We ran rev-vdW-DF2 on the surface reaction Al(CH3)2Cl* + TaBr5* ⟶ Al(CH3)2BrCl* + TaBr4* on the Al-terminated Al3Ta(110) slab (remark: further bonds break past the saddle) and found that its TS Ta···Br distance (bond cleavage) is 3.63 Å, its Al-Br separation at the saddle point for the nascent bond is 2.84 Å, its magnitude of the TS imaginary frequency with the slab atoms held fixed is 41 cm-1, its q_ads(TS), net Bader charge is -3.02 e and its zero-point energy correction to the forward activation energy is 0.01 eV.